DFT results

1. W2MoIr6Zn in Pm, No. 6, non-spin-polarized: DFT (r2SCAN) density 19.21 g/cm³, cohesive energy 6.79 eV/atom, states at Fermi level 0.67 per eV per atom
2. Ho4Ni2InGe4 in C2/m, No. 12: DFT (r2SCAN) (remark: 4f levels left out) calculated band gap 0.00 eV
3. Na2Mn3F12 in R-3, No. 148: r2SCAN+U (remark: the magnetic order is undecided) largest atomic moment 4.11 μB, magnetisation 0.60 T, lead of parallel spins over the best other order 0.0 meV per magnetic atom
4. Tl2HfBr6 in Fm-3m, No. 225: DFT (PBE) calculated band gap 3.03 eV